Task: estimate the SCAN+rVV10 result for orthorhombic La<sub>2</sub>Cu<sub>3</sub>Pd<sub>3</sub>Ni<sub>4</sub> in Cmmm, No. 65 (remark: doubtful: it includes the strain energy of another functional's geometry).
Answer: mixing energy relative to LaPd<sub>3</sub>Ni<sub>2</sub> and LaCu<sub>3</sub>Ni<sub>2</sub> in the P6/mmm structure -23.72 meV per atom

Q: What does SevenNet-l3i5 (machine-learned potential) give for a neutral Mg-on-Sr antisite in SrMg2Ag2Sn2 in R-3m (28-atom cell, from the pure elements)?
A: The defect formation energy is 1.81 eV.

Q: What does DFT-r2SCAN give for the Sr<sub>Ca</sub> defect (site 2 of 3) in tetragonal Ca<sub>5</sub>AuZn<sub>4</sub> in P4/mmm, No. 123 (20% Sr doping)?
A: The density of states within about 0.4 eV of the Fermi energy is 0.652 states/eV per atom.

Q: What does DFT-PBEsol give for the Ga<sub>Nb</sub> defect in AlB2-type niobium diboride (4.17% Ga doping)?
A: The density of states within about 0.4 eV of the Fermi energy is 0.334 states/eV per atom.

Q: What does DFT (LDA) give for rhombohedral Ag<sub>4</sub>Cu (10-11) in R-3m, No. 166 (film thickness 9.8 Å)?
A: The density of states within about 0.2 eV of the Fermi energy is 0.261 states/eV per atom.

Q: What does PBEsol+DMFT give for triclinic NbVMnSe<sub>4</sub> in P1, No. 1?
A: The largest long-lived d-shell local moment in the paramagnetic state is 3.949 Bohr magnetons and the largest instantaneous d-electron local moment is 4.049 Bohr magnetons.

Task: estimate the SCAN+rVV10 result for tetragonal Pb<sub>4</sub>MgTe<sub>2</sub>SSe<sub>2</sub> in I4mm, No. 107 (remark: doubtful: it includes the strain energy of another functional's geometry).
Answer: mixing energy relative to Pb<sub>4</sub>MgS<sub>3</sub>Se<sub>2</sub> and Pb<sub>4</sub>MgTe<sub>3</sub>Se<sub>2</sub> in the I4mm structure 32.75 meV per atom

Q: What does r2SCAN+rVV10 give for the Cd<sub>Mg</sub> defect in tetragonal Mg<sub>2</sub>In<sub>9</sub>Ga in P4/mmm, No. 123 (substitution level 1/4)?
A: The substitutional energy is 0.39 eV.

Task: estimate the PET-OMat-S (machine-learned potential) result for trigonal La<sub>6</sub>RhCo<sub>2</sub> (11-20) in P-31m, No. 162 (film thickness 13.9 Å).
Answer: E<sub>surf</sub> 0.67 J m-2

Q: What does HSE06+D3(BJ) give for Zr3S2Se4 in C2/m?
A: The computed minimum vertical band gap is 1.166 eV and the hole eff. mass (directional harmonic avg.) is 0.471 mₑ.

Q: What does r2SCANh give for rhombohedral CrMoF<sub>6</sub> in R-3, No. 148?
A: The computed width of the largest electronic gap close to E<sub>F</sub> is 2.580 eV, the computed HOMO-LUMO gap is 2.580 eV and the maximum local spin moment is 2.938 Bohr magnetons.

Q: What does DFT-HSE06 give for Cd3Hg2STe4 in P1?
A: The computed width of the largest electronic gap close to E<sub>F</sub> is 0.753 eV and the computed HOMO-LUMO gap is 0.753 eV.

Q: What does DFT-HSE06 give for tetragonal Ta<sub>2</sub>Mo<sub>3</sub> (101) in P4/mmm, No. 123 (film thickness 12.5 Å)?
A: The computed E<sub>g</sub> is 0.00 eV.

Q: What does DFT-r2SCAN give for a neutral Zr vacancy (site 2 of 3) in HfZr2N3 in P-6m2 (48-atom cell)?
A: The mean radial displacement of the defect's first coordination shell (positive outward) is 0.102 Å and the maximum atomic displacement in the host lattice is 0.103 Å.

Task: estimate the DFT-HSE06 result for a (101) surface slab of tungsten digermanide (about 12 Å thick, with silicon in place of the outermost germanium).
Answer: computed E<sub>g</sub> 0.00 eV

Task: estimate the DFT-r2SCAN result for rhombohedral La<sub>2</sub>CuSi (11-20) in R3m, No. 160 (film thickness 8.4 Å).
Answer: density of states within about 0.2 eV of the Fermi energy 0.727 states/eV per atom